According to DFT (PBE), a neutral Si vacancy (9-fold site) in NbReSi (P31m) (27-atom cell) has a D(E) averaged from about 0.4 eV below to about 0.4 eV above EF of 0.457 states/eV per atom.
According to DFT (PBE), the Zn_Pd defect (next to 2 Ag, 4 Au and 6 Pd) in Pd₂AuAg (#10) (1 in 16) has a D(E) averaged from about 0.4 eV below to about 0.4 eV above EF of 0.480 states/eV per atom.
According to r2SCAN+rVV10, the neutral V_N defect in GaAlNAs (#160) (28-atom cell) has a D(E) averaged from about 0.4 eV below to about 0.4 eV above EF of 0.131 states/eV per atom.
At the DFT (PBE) level, the Sc_Hf defect (site 2 of 2) in ordered Hf₀.₆Zr₀.₄C (#12) (1 in 9) shows a D(E) averaged from about 0.4 eV below to about 0.4 eV above EF of 0.170 states/eV per atom.
According to AM05, the neutral V_Al defect (site 2 of 4) in TiMoAl₄ (#38) (under -1% of biaxial strain in the (010) plane (on the ordered crystal's own axes), 36-atom cell) has a D(E) averaged from about 0.4 eV below to about 0.4 eV above EF of 0.613 states/eV per atom.
According to DFT (PBEsol), VGe3 (Pm-3n) has a D(E) averaged from about 0.4 eV below to about 0.4 eV above EF of 0.647 states/eV per atom, a spin polarization near the Fermi level of -16.93 % and a maximum site-projected spin moment of 1.357 μ_B.
According to revPBE, α-WB has a D(E) averaged from about 0.4 eV below to about 0.4 eV above EF of 0.303 states/eV per atom.
According to DFT (PBEsol), the neutral Pt_Al defect (6-fold site) in Pt₂Al₃ (#164) (under -0.8% of biaxial strain in the (0001) plane, 45-atom cell) has a D(E) averaged from about 0.4 eV below to about 0.4 eV above EF of 0.232 states/eV per atom.
According to r2SCAN meta-GGA, L12 NbZn₃ has a D(E) averaged from about 0.4 eV below to about 0.4 eV above EF of 0.333 states/eV per atom.
At the MS2 level, the neutral Ta_Hf defect in Hf₄TaC₅ (#87) (30-atom cell) shows a D(E) averaged from about 0.4 eV below to about 0.4 eV above EF of 0.196 states/eV per atom.
At the DFT (PBEsol) level, the Se_B defect in HfTiBN (#160) (25% Se) shows a D(E) averaged from about 0.4 eV below to about 0.4 eV above EF of 0.373 states/eV per atom.
According to DFT (PBEsol), the Se_Sb defect in SrZn₂Sb₂ (#164) (1 in 12) has a D(E) averaged from about 0.4 eV below to about 0.4 eV above EF of 0.130 states/eV per atom.
According to DFT-LDA, the Cl_Se defect (site 4 of 5) in Pt₃SSe₅ (#156) (20% Cl) has a D(E) averaged from about 0.4 eV below to about 0.4 eV above EF of 0.441 states/eV per atom.
At the PBE+D3(BJ) level, the neutral V_W defect in TaWS₄ (#164) (36-atom cell) shows a D(E) averaged from about 0.4 eV below to about 0.4 eV above EF of 0.370 states/eV per atom.
According to WC, ordered Hf₀.₂₅Zr₀.₂₅Ti₀.₅Si₀.₇₅Ge₀.₂₅ (#6) has a D(E) averaged from about 0.4 eV below to about 0.4 eV above EF of 0.367 states/eV per atom and a HfTi₃Si₃Ge–HfZr₃Si₃Ge mixing energy (Pm endmembers as reference) of 14.32 meV/atom.
According to r2SCAN+rVV10, the neutral Liᵢ defect in HfNbO₄ (#115) (24-atom cell) (remark: doubtful) has a D(E) averaged from about 0.4 eV below to about 0.4 eV above EF of 0.569 states/eV per atom.
At the PBE+D3(BJ) level, NbW₃S₈ (#25) shows a D(E) averaged from about 0.4 eV below to about 0.4 eV above EF of 0.232 states/eV per atom.
At the DFT (PBEsol) level, the neutral Si_Sn defect in SnSi₃CGe₃ (#25) (32-atom cell) shows a D(E) averaged from about 0.4 eV below to about 0.4 eV above EF of 0.167 states/eV per atom.
At the AM05 level, the Sb_Ta defect (site 3 of 3) in TaMoCN (#156) (16.7% Sb) shows a D(E) averaged from about 0.4 eV below to about 0.4 eV above EF of 0.392 states/eV per atom.
According to DFT (PBEsol), the B_Ge defect in ordered Ge₀.₅SiSn₀.₅C (#156) (1 in 4) has a D(E) averaged from about 0.4 eV below to about 0.4 eV above EF of 0.094 states/eV per atom.
At the DFT (PBEsol) level, the Sn_Al defect in NiAl (#166) (1 in 16) shows a D(E) averaged from about 0.4 eV below to about 0.4 eV above EF of 0.483 states/eV per atom.
At the DFT (PBE) level, the Bi_Si defect in CaF2-type CoSi₂ (1 in 16) shows a D(E) averaged from about 0.4 eV below to about 0.4 eV above EF of 0.352 states/eV per atom.
According to PW91, the Pt_Ni defect (site 2 of 2) in Fe₃Ni₂ (#123) (25% Pt) has a D(E) averaged from about 0.4 eV below to about 0.4 eV above EF of 0.791 states/eV per atom, a spin polarization near the Fermi level of -57.13 %, a total spin magnetic moment of the cell of 18.74 μ_B and a maximum site-projected spin moment of 2.776 μ_B.
According to DFT (PBE), the Zr_Hf defect (site 1 of 2) in Hf₂VN₃ (#164) (25% Zr) has a D(E) averaged from about 0.4 eV below to about 0.4 eV above EF of 0.496 states/eV per atom.
According to DFT (PBE), the In_Si defect (site 3 of 8) in SnGeSi₄ (#8) (1 in 24) (remark: doubtful) has a D(E) averaged from about 0.4 eV below to about 0.4 eV above EF of 0.104 states/eV per atom.
At the r2SCAN meta-GGA level, the neutral V_Pt defect in PtSTe (#156) (27-atom cell) shows a D(E) averaged from about 0.4 eV below to about 0.4 eV above EF of 0.337 states/eV per atom.
According to WC, the Hf_Zr defect in ZrCuSiAs (#129) (25% Hf) has a D(E) averaged from about 0.4 eV below to about 0.4 eV above EF of 0.211 states/eV per atom.
At the r2SCAN meta-GGA level, Co₂NiSi₆ (#71) shows a D(E) averaged from about 0.4 eV below to about 0.4 eV above EF of 0.220 states/eV per atom.
At the DFT (PBEsol) level, the neutral Zn_Hf defect in CaHfIrZn (#216) (32-atom cell) shows a D(E) averaged from about 0.4 eV below to about 0.4 eV above EF of 0.555 states/eV per atom.
According to DFT (PBEsol), the neutral V_Ge defect in PdNiGeSi (#11) (32-atom cell) has a D(E) averaged from about 0.4 eV below to about 0.4 eV above EF of 0.345 states/eV per atom.
At the revPBE level, AlB2-type HfB₂ (#191) shows a D(E) averaged from about 0.4 eV below to about 0.4 eV above EF of 0.095 states/eV per atom.
At the DFT (PBE) level, O substituting for N in Ti2CN (I41/amd) (1 in 8) shows a D(E) averaged from about 0.4 eV below to about 0.4 eV above EF of 0.315 states/eV per atom.